Computed values

| Formula | System | Theory | Remark | Result |
|---|---|---|---|---|
| clean monoclinic HfO$_{2}$($\bar{1}$11) surface | Si atom (in SiH3; bonded to 3 H, and to 2 Hf of the surface) of reacted Si2H6 (split into SiH3 (on O) and SiH3 (on Hf)), surface coverage 0.76 nm⁻² | r2SCAN ΔSCF on r2SCAN+rVV10 geometries | not checked against measurements; other products may be lower | Si 2p3/2 BE shift (reference: Si attached to Si and 3 H in Si$_{2}$H$_{6}$ vapor) -2.11 eV; initial-state Si 2p3/2 CLS vs. Si with 3 H and one Si as nearest neighbors in Si$_{2}$H$_{6}$ vapor -0.48 eV; Si 2p3/2 final-state shift vs. Si with 3 H and one Si as nearest neighbors in Si$_{2}$H$_{6}$ vapor -1.63 eV |
| p(2×2)-O/Ir(111) (0.25 ML, fcc hollow) | Si atom (in H4NSi3; bonded to H and N, and to O and Ir of the surface) of reacted trisilylamine (split into H4NSi3 (on Ir and O) and 5 × H (on Ir)), surface coverage 0.98 nm⁻² | r2SCAN ΔSCF on r2SCAN+rVV10 geometries | not checked against measurements; other products may be lower | Si 2p3/2 XPS chemical shift vs. Si bonded to 3 H and N in the free SiH$_{3}$(NSi$_{2}$H$_{6}$) molecule, corrected by adding the work function of the surface without the adsorbate -1.08 eV; initial-state part of the Si 2p3/2 shift (relative to Si bonded to 3 H and N in gaseous SiH3(NSi2H6), after adding the adsorbate-free surface's work function) 1.60 eV; final-state (screening) part of the Si 2p3/2 shift (relative to Si bonded to 3 H and N in gaseous SiH3(NSi2H6), after adding the adsorbate-free surface's work function) -2.68 eV |
| bare NiSi(010), in the setting Pnma, whose b is the shortest axis | Si atom (in Cl4Si2; bonded to 2 Cl and Si, and to Si of the surface) of reacted Si2Cl6 (split into Cl4Si2 (on Ni and Si) and 2 × Cl (on Si)), coverage 0.89 per nm² | RPBE ΔSCF on r2SCAN+rVV10 geometries | not checked against measurements; the thin slab distorts; the surface is metastable, as it has a lower form; other products may be lower | vacuum-referenced Si 2p3/2 binding-energy shift (work function of the adsorbate-free surface added) vs. gas-phase Si$_{2}$Cl$_{6}$ (Si bonded to 3 Cl and Si) -3.54 eV |
| amorphous Al$_{2}$O$_{3}$ surface at a coverage of 7.2 OH per nm² | Si atom (bonded to 3 Cl and Si, and to O of the surface) of intact adsorbed Si2Cl6, surface coverage 0.90 nm⁻² | r2SCAN ΔSCF on r2SCAN+rVV10 geometries | not checked against measurements; one small patch, and a learned potential made the glass; the surface is metastable, as it has a lower form; a bond of the surface opens | Si 2p3/2 BE shift (reference: Si attached to Si and 3 Cl in Si$_{2}$Cl$_{6}$ vapor) -1.28 eV; initial-state Si 2p3/2 CLS vs. Si with 3 Cl and one Si as nearest neighbors in Si$_{2}$Cl$_{6}$ vapor -0.42 eV; Si 2p3/2 final-state shift vs. Si with 3 Cl and one Si as nearest neighbors in Si$_{2}$Cl$_{6}$ vapor -0.86 eV |